Simulation summary

| formula | symmetry | case | method | remark | result |
|---|---|---|---|---|---|
| titanium mononitride (TiN) | P-6m2 | (11-20) surface, 10.1 Å film | DFT (PBEsol) | - | mean nearest-neighbour (NN) spacing 2.043 Å; film thickness measured between the outermost atomic centers 8.340 Å; separation of the closest pair of atoms 1.915 Å |
| BaSrCuO3(010) slab | Imm2 | 6.0 Å film | DFT (PBE) | doubtful: it includes the strain energy of another functional's geometry | surface energy 0.93 J m-2 |
| sodium cuprate(III) (NaCuO2) | C2/m | (100) surface, 11.5 Å film | PBE+U | - | ionization potential (IP) 5.79 eV |
| Cu3Au-type AuAg3 | - | point defect Pt_Au, 1 in 8 | r2SCAN meta-GGA | - | lattice constant a 4.101 Å; average of the 12 shortest interatomic distances from the doping site 2.881 Å; change in cell volume per atom -0.578 % |
| TaNb(010) slab | Cmmm | 4.6 Å film | DFT (PBEsol) | - | surface energy 2.48 J m-2 |
| ZrTiO4 | Pmma | (100) surface, 7.8 Å film | r2SCAN meta-GGA | - | electron affinity 4.12 eV |
| CoAg | P-6m2 | - | DFT (PBEsol) | - | lowest zone-centre optic mode frequency (negative when imaginary) 99.66 cm⁻¹ |
| niobium oxide arsenate (NbAsO5) | P4/nmm | point defect Ge_As, 1 in 4 | r2SCAN meta-GGA | - | lattice constant a 6.726 Å; lattice constant c 4.036 Å; average of the 4 shortest interatomic distances from the doping site 1.737 Å; change in cell volume per atom 0.063 % |